{"compound": "the reaction Co(tmeda)Cl2* → Co(tmeda)Cl* + Cl* on Co/Si-terminated CoSi(100) precovered with 5.1 CH3 per nm²", "system": "1.56 nm² cell, tmeda: tetramethylethylenediamine", "method": "harmonic transition-state theory on RPBE//rev-vdW-DF2", "remark": "the barrier may be too high, as the path starts above the reactants' lowest state; may be too fast, as any rise to the separated fragments isn't counted", "log10(sr) at 300 °C, with sr the reactive sticking coefficient without blocking by the layer": -21.9}
{"compound": "dissociation of adsorbed CH3CH(CH3)OH into adsorbed CH3C(CH3)OH and H on the Rh(111) surface precovered with 1.9 MeCp ligands per nm²", "system": "periodic surface cell of 1.57 square nanometres", "method": "harmonic transition-state theory on r²SCAN+rVV10//rev-vdW-DF2", "remark": "the same calculation in rev-vdW-DF2 missed its lab check on clean surfaces' barriers; any barrier to entering the layer is left out; the slab's lower magnetic state isn't used; may be too fast, as any rise to the separated fragments isn't counted", "log10(sr) at 300 °C, with sr the reactive sticking coefficient without blocking by the layer": -2.0}
{"compound": "dissociation of adsorbed HCHO into adsorbed HCO and H on the Ru(0001) surface precovered with 1.9 MeCp ligands per nm²", "system": "periodic surface cell of 1.59 square nanometres", "method": "harmonic transition-state theory on r²SCAN+rVV10//rev-vdW-DF2", "remark": "the same calculation in rev-vdW-DF2 missed its lab check on clean surfaces' barriers; any barrier to entering the layer is left out", "log10(sr) at 300 °C, with sr the reactive sticking coefficient without blocking by the layer": 0.0}
{"compound": "reaction Ru(C6H6)(chd)* → Ru(C6H6)* + chd* on Al-terminated RuAl(100) precovered with 22.3 Ru per nm²", "system": "1.61 nm² cell, chd: 1,3-cyclohexadiene", "method": "harmonic transition-state theory on RPBE//rev-vdW-DF2", "remark": "the search may have missed a lower arrangement of the layer; no saddle, and the path may rise further; may be too fast, as any rise to the separated fragments isn't counted", "log10 of the reaction probability per incident gas molecule at 300 °C": 0.0}